Calculated properties

According to HSE06, FeSi in Pm-3m (+1% (111) biaxial strain) has a strain-induced change in total energy of 2.243 meV atom⁻¹ and a mean in-plane stress (negative in compression) of 3.563 GPa.
According to SevenNet-0 (machine-learned potential), Pb7S3Se3Te in R3m (-2% biaxial strain in the (0001) plane) has a strain-induced change in total energy of 3.977 meV atom⁻¹ and a mean in-plane stress (negative in compression) of -1.092 GPa.
At the HSEsol level, Cu2ZnSi2 in C2/m (-1% (001) biaxial strain) (remark: doubtful) shows a strain-induced change in total energy of 1.654 meV atom⁻¹.
According to PET-MAD-S 1.6 (machine-learned potential), V3Zn2 in I4/mmm (uniaxially strained by +1.5% along [110]) has a strain-induced change in total energy of -0.627 meV atom⁻¹ and a uniaxial tensile stress (negative in compression) of -0.981 GPa.
According to LDA, Ga7AlAs2Sb6 in Pm (+2.4% (001) biaxial strain) has a strain-induced change in total energy of 8.059 meV atom⁻¹ and a mean in-plane stress (negative in compression) of 2.025 GPa.
At the MACE-MPA-0 (machine-learned potential) level, CrFePt6 in P4/mmm (-1.6% (110) biaxial strain) shows a strain-induced change in total energy of 8.378 meV atom⁻¹ and a mean in-plane stress (negative in compression) of -5.806 GPa.
At the SevenNet-0+D3(BJ) (machine-learned potential) level, Ba2AgSbO6 in I4/m (uniaxially strained by +1.2% along [001]) shows a strain-induced change in total energy of 0.516 meV atom⁻¹ and a uniaxial tensile stress (negative in compression) of 0.904 GPa.
At the LDA level, Sc6AsN5 in P31m (+1% biaxial strain in the (0001) plane) (remark: doubtful: it relaxed to a cell whose proportions differ from the given one's by over 8%) shows a strain-induced change in total energy of 0.454 meV atom⁻¹ and a mean in-plane stress (negative in compression) of 0.565 GPa.
According to SevenNet-l3i5 (machine-learned potential), Sc6AsP2Sb3 in C2/m (-1.5% (010) biaxial strain) has a strain-induced change in total energy of 3.651 meV atom⁻¹ and a mean in-plane stress (negative in compression) of -1.772 GPa.
At the PBEsol level, Rb2SiH6 in Fm-3m (-3% biaxial strain parallel to (111), zero out-of-plane strain) shows a strain-induced change in total energy of 6.285 meV atom⁻¹ and a mean in-plane stress (negative in compression) of -1.721 GPa.
According to MACE-MPA-0 (machine-learned potential), BaPb2Te3 in P-3m1 (-1% (0001) biaxial strain) has a strain-induced change in total energy of 1.248 meV atom⁻¹ and a mean in-plane stress (negative in compression) of -0.522 GPa.
At the r2SCAN+SOC level, SrMgAg2In2 in P-3m1 (+1% biaxial strain parallel to (0001), zero out-of-plane strain) (remark: doubtful) shows a strain-induced change in total energy of 2.260 meV atom⁻¹.
According to PET-MAD-S 1.6 (machine-learned potential), BaSrHfS4 in Cmmm (-0.5% (001) biaxial strain) has a strain-induced change in total energy of 0.443 meV atom⁻¹ and a mean in-plane stress (negative in compression) of -0.539 GPa.
At the MACE-MPA-0 (machine-learned potential) level, BaMg6Ag4 in P-6m2 (+6.75% shear deformation between [11-20] and [0001]) shows a strain-induced change in total energy of 7.805 meV atom⁻¹ and a shear stress component of 1.575 GPa.
According to r2SCAN, FeSi-type CoSi (-3% (110) biaxial strain) has a strain-induced change in total energy of 30.01 meV atom⁻¹ and a mean in-plane stress (negative in compression) of -15.73 GPa.
According to PBEsol, Cu2CdSiTe4 in Ama2 (+2.25% shear deformation between [100] and [010]) has a strain-induced change in total energy of 0.644 meV atom⁻¹ and a shear stress component of 0.334 GPa.
According to SevenNet-0 (machine-learned potential), Zr6N in P-31m (+0.5% uniaxial strain along [11-20]) has a strain-induced change in total energy of 0.049 meV atom⁻¹ and a uniaxial tensile stress (negative in compression) of 0.137 GPa.
According to PET-OMat-S (machine-learned potential), Ge-III (+3% (100) biaxial strain) has a strain-induced change in total energy of 14.32 meV atom⁻¹ and a mean in-plane stress (negative in compression) of 3.285 GPa.
According to PET-OMAD-S (machine-learned potential), ScBiS3 in R3c (+2% biaxial strain parallel to (0001), zero out-of-plane strain) has a strain-induced change in total energy of 8.061 meV atom⁻¹ and a mean in-plane stress (negative in compression) of 2.634 GPa.
At the PBEsol level, BaAl2O4 in P6322 (-2.4% (0001) biaxial strain) shows a strain-induced change in total energy of 10.48 meV atom⁻¹ and a mean in-plane stress (negative in compression) of -4.791 GPa.
At the PET-OMat-S (machine-learned potential) level, Ti3Cu4 in I4/mmm (-1.2% (001) biaxial strain) shows a strain-induced change in total energy of 2.516 meV atom⁻¹ and a mean in-plane stress (negative in compression) of -2.368 GPa.
According to PET-OMat-S+D3(BJ) (machine-learned potential), Be2Cd3SSe4 in I-4m2 (-3% (001) biaxial strain) has a strain-induced change in total energy of 9.164 meV atom⁻¹ and a mean in-plane stress (negative in compression) of -2.248 GPa.
According to SevenNet-0 (machine-learned potential), Ti5MoFe6 in Immm (uniaxially strained by +1.2% along [100]) (remark: doubtful: it relaxed to a cell whose proportions differ from the given one's by over 8%) has a strain-induced change in total energy of 0.587 meV atom⁻¹ and a uniaxial tensile stress (negative in compression) of 1.312 GPa.
At the PET-OMat-S (machine-learned potential) level, In3GaAsSb3 in R3m (+0.8% biaxial strain in the (10-10) plane) shows a strain-induced change in total energy of 0.899 meV atom⁻¹ and a mean in-plane stress (negative in compression) of 0.559 GPa.